Q: What does r²SCAN give for H interstitial at the asymmetric Σ75 (3 -4 0)/(2 -11 10) grain boundary in bcc Mo (52.2°) (stability rank 148 (of 210 sites, from the most stable down) by ML interatomic potential, 0.67 solute atoms per nm² of area) (remark: not checked against measurements)?
A: The segregation energy relative to the most stable bulk Mo site (negative = bound) is -0.17 eV.